Calculated properties

According to HSEsol+SOC, FeTi₂Te₄ (C2/m, no. 12) has a calculated band gap of 0.0 eV. At the OFR2 level, Hf₂Nb₃CrN₆ (P3m1, no. 156) shows an electronic DOS in a window of about ±0.4 eV centered on the Fermi energy of 0.395 states/eV per atom, a spin polarisation near the Fermi level of -4.89 % and a largest local magnetic moment (spin contribution) of 2.276 μB. At the PET-OMat-S (machine-learned potential) level, Nb6Ni7 (R-3m) shows an average volume per atom of 14 Å³ per atom. According to DFT (r2SCAN), BaMgAu₂Zn (F222, no. 22) (F222 ordering) has an average volume per atom of 24 Å³ per atom. According to DFT (PBEsol), Ti2WMn3 (P4/mmm) (remark: without LO-TO splitting) has a highest phonon wavenumber at q = 0 (without LO–TO splitting) of 332 cm^-1. According to hybrid DFT (HSE06), CoNi₃Cu₂ (P3̄m1, no. 164) (remark: doubtful) has an E_f of 0.0 eV per atom. At the SCAN+rVV10 level, HfFeCo4 (F-43m) shows an electronic DOS in a window of about ±0.2 eV centered on the Fermi energy of 0.709 states/eV per atom, a spin polarisation near the Fermi level of -45.31 % and a largest local magnetic moment (spin contribution) of 3.034 μB. At the hybrid DFT (HSE06) level, Cs₂SiF₆ (Fm3̄m, no. 225) ((111) plane strained biaxially by +2%, remaining dimensions unchanged) shows an average nearest-neighbor distance of 2.043 Å, a minimum first-shell coordination distance d_min of Si of 1.699 Å and a longest Si bond length in the first coordination shell of 1.699 Å. At the DFT (r2SCAN) level, SrLaInO₄ (I4mm, no. 107) shows a directional harmonic mean hole mass ⟨1/mh*⟩⁻¹ of 0.710 mₑ. According to PET-OMAD-S+D3(BJ) (machine-learned potential), ZrPt2S6 (C2/m) (-0.5% uniaxial strain along [010]) (remark: doubtful: it relaxed to a cell whose proportions differ from the given one's by over 8%) has an average volume per atom of 18 Å³ per atom. According to PET-OMat-S (machine-learned potential), CaIr2Al7 (I4/mmm) (remark: without LO-TO splitting) has a highest phonon wavenumber at q = 0 (without LO–TO splitting) of 351 cm^-1. According to DFT (PBEsol), Co₄Pt₃Mn₂ (C2/m, no. 12) (-2.4% (001) biaxial strain) has a longest Pt bond length in the first coordination shell of 2.717 Å and an out-of-plane strain normal to (001) of 2.409 %.